Formula; Space group; Method; Result
CaTi2O4-type triiron tetraoxide; -; r2SCAN+U; "mean atoms-in-molecules (AIM) basin volume for Fe 8.0 Å³; mean atoms-in-molecules (AIM) basin volume for O 11.3 Å³"
CuNi2O6Sb; R3; r2SCAN+U; "stiffness coefficient c11 323 GPa; stiffness coefficient c12 142 GPa; stiffness coefficient c13 129 GPa; stiffness coefficient c33 282 GPa; stiffness coefficient c44 92.8 GPa; stiffness coefficient c14 2.3 GPa"